Simulation summary

monoclinic hafnia (P2₁/c, No. 14), Ba incorporated on the Hf sublattice adjacent to interstitial Li, charge 0, spin 1/2, about C1 symmetry, nucleus: Hf with 7 O at 2.00 to 2.35 Å, 2.13 Å from the atom with the most spin; DD-PBE0 on HSE06 geometries (remark: this charge is never the stable one); Voronoi spin population of the atom: -0.003 electrons
HZO (HfZrO₄) (Pc, No. 7), Al incorporated on the Zr sublattice adjacent to Si incorporated on the Hf sublattice, polar orthorhombic phase, Hf and Zr in alternate (001) planes, charge 0, spin 1/2, about C1 symmetry, nucleus: Si with 6 O at 1.74 to 1.86 Å, part of the defect, 1.79 Å from the atom with the most spin; PBEsol on HSE06 geometries (remark: a lower, rearranged state exists); Voronoi spin population of the atom: -0.009 electrons
4H-silicon carbide, Al incorporated on the Si sublattice adjacent to O incorporated on the C sublattice, 4H polytype, charge 0, spin 1/2, on the hexagonal site of C and the quasi-cubic site of Si, about C1 symmetry, nucleus: Si with 3 C at 1.85 to 1.86 Å, with the most spin; PBEsol on HSE06 geometries; Voronoi spin population of the atom: 0.370 electrons
silicon (Si), substitutional Au dopant adjacent to a substitutional In dopant, charge +1, spin 1/2, about Cs symmetry, nucleus: Si with 4 Si at 2.33 to 2.36 Å, 6.19 Å from the atom with the most spin, mean of 2 alike; PBEsol on HSE06 geometries; Voronoi spin population of the atom: 0.024 electrons